Q: What does r²SCAN shifted to the HSE06 gap give for Ag5SbSe4 (Cmc21)?
A: The calculated blueshift of the absorption onset from the bandgap is 0.27 eV, the direct absorption edge (α = 10 μm⁻¹) is 2.12 eV, the optical absorption coefficient for vertical transitions at a wavelength of 589 nm is 9.8 per μm and the ideal solar cell efficiency for a 0.5 μm thick absorber with direct absorption only is 23.0 %.

Q: What does r2SCAN meta-GGA give for Yb<sub>2</sub>Cu<sub>2</sub>In (P4/mbm, No. 127)?
A: The product of resistivity and electron mean free path along the least favourable axis is 15.3 ×10⁻¹⁶ Ω m².

Q: What does r2SCAN meta-GGA give for LaY (R3m)?
A: The net magnetization is 0.07 μB/atom.

Task: estimate the r2SCAN meta-GGA result for Y3Zr4 (P63/m).
Answer: average partial charge on yttrium by Bader partitioning 0.79 e and average partial charge on zirconium by Bader partitioning -0.58 e

Task: estimate the r2SCAN meta-GGA result for Ba<sub>2</sub>Pd<sub>6</sub>SbAs (R-3m, No. 166).
Answer: mean Bader atomic volume of barium 27.6 Å^3, mean Bader atomic volume of palladium 22.1 Å^3, mean Bader atomic volume of antimony 24.1 Å^3 and mean Bader atomic volume of arsenic 17.8 Å^3

Q: What does r2SCAN meta-GGA give for ScTa<sub>5</sub>Ru<sub>6</sub> (Cmmm, No. 65)?
A: The free-carrier plasma frequency is 4.45 eV, the root-mean-square Fermi velocity is 3.87 ×10⁵ m/s, the ρ<sub>0λ</sub> product is 10.9 ×10⁻¹⁶ Ω m², the smallest principal plasma frequency is 3.96 eV, the largest principal plasma frequency is 4.72 eV and the electrical resistivity times electron mean free path (ρ·λ) for transport along the best axis is 9.63 ×10⁻¹⁶ Ω m².

Q: What does r²SCAN+SOC give for MgScON (P4/mmm, No. 123)?
A: The energy separation of the spin-split valence bands is 0.00 meV, the valence-band spin-splitting constant is 0.00 eV Å, the spin-orbit-induced spin splitting in the conduction band is 0.00 meV and the spin-splitting strength α in the conduction band is 0.00 eV Å.

Task: estimate the r²SCAN+rVV10 shifted to the HSE06 gap result for Ra<sub>3</sub>PbS<sub>4</sub> (Pmmm, No. 47).
Answer: RI at 589 nm (along a) 2.55, real part of the refractive index for E ∥ b at 589 nm 2.73 and refractive index n in the crystallographic c direction at λ = 589 nm 2.50

Q: What does r2SCAN meta-GGA give for Sr<sub>4</sub>Rh<sub>3</sub>C<sub>5</sub> (C2/m, No. 12)?
A: The color coordinate L* is 67, the CIELAB a* is -1, the CIELAB b* is 1 and the chroma in the CIE L*a*b* colour space is 1.

Task: estimate the r2SCAN meta-GGA result for Cs<sub>2</sub>SrHgF<sub>6</sub> (Fm-3m, No. 225).
Answer: Cs-site V<sub>zz</sub> 0.00 ×10²¹ V/m², Sr-site V<sub>zz</sub> 0.00 ×10²¹ V/m², Hg-site V<sub>zz</sub> 0.00 ×10²¹ V/m², F-site V<sub>zz</sub> 5.48 ×10²¹ V/m² and F quadrupolar asymmetry parameter η<sub>Q</sub> 0.00

Q: What does r2SCAN meta-GGA give for Nb<sub>2</sub>VPt (P4<sub>2</sub>/mmc, No. 131)?
A: The Nb 4d PDOS at E<sub>F</sub> (states/eV/Nb atom) is 0.90, the V 3d PDOS at E<sub>F</sub> (states/eV/V atom) is 1.16 and the Pt 5d PDOS at E<sub>F</sub> (states/eV/Pt atom) is 0.37.

Task: estimate the r2SCAN meta-GGA result for HfNiRhZn (I-4m2, No. 119).
Answer: electronic density of states at the Fermi level N(E<sub>F</sub>) 0.31 per eV per atom

Task: estimate the r2SCAN meta-GGA result for La2Ni2Zn (C2/c).
Answer: absolute value of the nuclear quadrupole coupling constant of nickel 26.0 MHz, highest ν<sub>NQR</sub>(Ni) 13.1 MHz, Zn-site V<sub>zz</sub> -3.91 ×10²¹ V/m², Zn quadrupolar asymmetry parameter η<sub>Q</sub> 0.22, absolute value of the nuclear quadrupole coupling constant of zinc 11.5 MHz and highest ν<sub>NQR</sub>(Zn) 3.43 MHz

Q: What does r2SCAN meta-GGA give for MnRhS4 (P21/c)?
A: The mean Bader atomic volume of manganese is 9.2 Å^3, the mean Bader atomic volume of rhodium is 13.8 Å^3 and the mean Bader atomic volume of sulfur is 15.6 Å^3.

Q: What does r2SCAN meta-GGA give for BaBiMgF<sub>7</sub> (P2<sub>1</sub>/c, No. 14)?
A: The modulus of rigidity (G) is 21.6 GPa, the Young's modulus E is 56.5 GPa, the ν is 0.31, the crystal density is 5.71 g/cc, the bulk modulus −V(∂P/∂V) is 45.0 GPa and the universal anisotropy index A^U is 1.3.

Task: estimate the r2SCAN meta-GGA result for FeRhCu<sub>2</sub> (I-4m2, No. 119).
Answer: color coordinate L* 81, CIELAB a* 2, CIELAB b* -4 and chroma in the CIE L*a*b* colour space 4

Task: estimate the GW (G0W0@r²SCAN) result for VSe (P63/mmc).
Answer: calculated band gap E<sub>g</sub> 1.79 eV

Q: What does r2SCAN meta-GGA give for NbV6Mo2 (C2/m)?
A: The product of resistivity and electron mean free path along the least favourable axis is 10.6 ×10⁻¹⁶ Ω m² and the spin polarization of the current is 10 %.

Task: estimate the r2SCAN meta-GGA result for TaRhZn (P6<sub>3</sub>/mmc, No. 194).
Answer: bulk modulus K 213 GPa

Task: estimate the r2SCAN meta-GGA result for Nb<sub>4</sub>Ni<sub>2</sub>N (Fd-3m, No. 227).
Answer: absorptive part of the interband relative permittivity at 3 eV 22 and absorptive part of the interband relative permittivity at 5 eV 11

Q: What does r2SCAN meta-GGA give for Zn<sub>2</sub>BeWN<sub>4</sub> (Pmn2<sub>1</sub>, No. 31)?
A: The E<sub>coh</sub> (SOC) is 4.76 eV atom⁻¹.

Q: What does r2SCAN meta-GGA give for Ni3Au2Zn4 (C2/m)?
A: The unscreened intraband plasma energy is 5.60 eV, the smallest principal Drude plasma energy ħω_p is 4.96 eV, the LSPR quality factor −ε′/ε″ (λ = 633 nm) is 0.43, the solar energy absorption of an opaque layer is 35 %, the daylight transmission at 10 nm thickness is 32 % and the width of the hyperbolic region is 0.00 eV.

Q: What does r2SCAN meta-GGA give for Ti<sub>2</sub>Mo<sub>2</sub>C<sub>3</sub> (C2/m, No. 12)?
A: The bulk modulus K is 232 GPa.

Q: What does r2SCAN meta-GGA give for BiCd<sub>2</sub>PaO<sub>6</sub> (R3, No. 146)?
A: The formation enthalpy is -2.14 eV atom⁻¹.